{"compound": "F/NH-terminated amorphous Si3N4 (4.3 F nm⁻², 4.3 NH nm⁻²)", "system": "reaction HfCp(NMe2)3 → Hf(C5H5)(NMe2)2* + NMe2* (opening one of the surface's Si-N bonds; HfCp(NMe2)3 = (cyclopentadienyl)tris(dimethylamido)hafnium), 1.16 nm² cell", "method": "optB88-vdW//r2SCAN+rVV10", "remark": "r2SCAN+rVV10 missed its lab check on barriers; a higher saddle may lie on the way; crowded by its periodic images; its edge-sharing tetrahedra may be unusually reactive; one patch of a glass that a learned potential made; the saddle covers only part of the step; the slab has a lower form", "transition-state energy (relative to the separated reactants) [eV]": -1.00}
{"compound": "hydrogenated amorphous silicon carbon nitride (SiCN:H) with 39 at.% H (model composition Si36N22C28H54)", "system": "reaction Si-CH3 + HBr → Si-Br + CH4 of one molecule with one Si-CH3 bond, lowest found in a search over such bonds", "method": "r2SCAN+rVV10", "remark": "barely checked against measurements; the glass is a bond-switching model; probably about 0.2 eV too low, to judge by coupled cluster on molecules; a higher saddle may lie on the way", "transition-state energy (relative to the free gas and the empty glass) [eV]": 0.42}
{"compound": "amorphous SiO2 with 4.1 OH per nm²", "system": "reaction O-[C6H15Si]* + MoO2Cl2 → O-MoOCl2(O[C6H15Si])* at a full inhibitor layer of butyl(dimethylamino)dimethylsilane (bound by SiMe2(nBu)(NMe2) + H* → SiC6H15* + C2H7N; 2.1 per nm²), less one molecule per cell,, 1.45 nm² cell", "method": "ωB97M-V//r2SCAN+rVV10", "remark": "not checked against measurements; an unconfirmed saddle; one patch of a glass that a learned potential made; the slab has a lower form", "transition-state energy (relative to the separated reactants) [eV]": 0.88, "activation barrier (from the adsorbed state) [eV]": 1.55}
{"compound": "Cu2O(100) with 5.6×10¹⁴ cm⁻² bridging OH (copper native oxide model)", "system": "reaction Ru(EtCp)2 → C14H17Ru* + H* (by C-H scission, and then H2O leaves to the gas; Ru(EtCp)2 = bis(ethylcyclopentadienyl)ruthenium) at a full inhibitor layer of (dimethylamino)trimethylsilane (bound by SiMe3(NMe2) + H* → SiC3H9* + C2H7N; 2.8 per nm²), 1.43 nm² cell", "method": "optB88-vdW//r2SCAN+rVV10", "remark": "not checked against measurements; a higher saddle may lie on the way; a surface atom is drawn up, over an unknown barrier; an unconfirmed saddle", "transition-state energy (relative to the separated reactants) [eV]": 2.16, "activation barrier (from the adsorbed state) [eV]": 3.07, "shift of the transition-state energy by the inhibitor (inhibited less uninhibited surface, each at its best site) [eV]": 1.68}